Simulation summary

Formula, Space group, Method, Remark, Result
Bi2InO4F, C2/m, r2SCAN+D3(BJ), -, formation energy -1.70 eV per atom
ordered W₀.₅Mo₀.₅O₃, Pm, rev-vdW-DF2, doubtful, average electron effective mass 0.74 m_e
La₃YZn₃Ga, R3m, LDA, doubtful: it includes the strain energy of another functional's geometry, alloy formation enthalpy from the R3̄m parent compounds La₄Zn₃Ga and Y₄Zn₃Ga 17.11 meV/atom
CsYbI₃, Pnma, HSEsol, 4f levels left out, calculated band-gap energy 5.02 eV